DFT results

1. LiFeAs (100) in P4/nmm, 3.8 Å slab: PBEsol density of states within about 0.2 eV of the Fermi level 0.617 states/eV per atom, spin polarisation near the Fermi level 13.47 %, largest spin moment on one atom 2.127 μB
2. L10 NiFe (110), 7.1 Å slab: PBE density of states within about 0.2 eV of the Fermi level 1.095 states/eV per atom, spin polarisation near the Fermi level -68.56 %, largest spin moment on one atom 2.926 μB
3. CoNi₂Al₃ (101̄0) in P3̄m1, 10.5 Å slab: PBE density of states within about 0.2 eV of the Fermi level 0.645 states/eV per atom
4. awaruite (Ni₃Fe), (111) surface, 4.1 Å slab: PBE (remark: doubtful) density of states within about 0.2 eV of the Fermi level 1.167 states/eV per atom, spin polarisation near the Fermi level -72.45 %